Calculated properties

* TaFeAs (space group Pnma), V substituting for Ta, 1 in 8: DFT (r2SCAN) lattice constant a 6.230 Å, lattice constant b 3.715 Å, lattice constant c 7.014 Å, mean distance from the doped site to its 11 nearest neighbours 2.740 Å, change in volume per atom -0.986 %
* AgCuZnSnSe4 (space group I-4), Bi_Sn, site fraction 1/4: DFT (r2SCAN) lattice constant a 5.869 Å, lattice constant c 11.60 Å, mean distance from the doped site to its 4 nearest neighbours 2.764 Å, change in volume per atom 1.254 %
* LaRu2In2B (space group P4/mmm), Ga_B, site fraction 1/4: DFT (r2SCAN) lattice constant a 4.397 Å, lattice constant c 6.041 Å, mean distance from the doped site to its 4 nearest neighbours 2.417 Å, change in volume per atom 3.944 %
* In4PAsSb2 (space group P-4m2): DFT (r2SCAN) lattice constant a 4.443 Å, lattice constant c 12.57 Å
* ScTiN (space group Pnma): DFT (r2SCAN) lattice constant a 5.338 Å, lattice constant b 3.157 Å, lattice constant c 10.16 Å, density 4.145 g/cm³, mean distance to the nearest neighbour 2.097 Å, shortest distance between two atoms 2.049 Å
* Hf2ZrNbS8 (space group P3m1): r²SCAN+D3(BJ) lattice constant a 3.580 Å, lattice constant c 23.45 Å
* Ga3Al5As6Sb2 (space group Cm), Sn_Sb (next to 3 Al and 1 Ga), site fraction 1/6: DFT (r2SCAN) lattice constant a 7.079 Å, lattice constant b 4.090 Å, lattice constant c 27.05 Å, mean distance from the doped site to its 4 nearest neighbours 2.595 Å, change in volume per atom -0.053 %
* HfZrGa6 (space group P4/mmm): DFT (r2SCAN) lattice constant a 4.046 Å, lattice constant c 8.288 Å